DFT results

DFT (r2SCAN) run on BiRb2CsF6 (R3, #146), +1% biaxial strain in the (0001) plane, other dimensions held finished: average nearest-neighbor distance = 2.443 Å, shortest F–neighbor distance in the first coordination shell = 2.206 Å, longest F bond length in the first coordination shell = 2.343 Å
r²SCAN+rVV10 run on Ti3S4Se2 (P3m1, #156), on the lattice of Ge3S4Se2 finished: average nearest-neighbor distance = 2.453 Å, avg. NN distance at the Ti site (6 neighbors) = 2.471 Å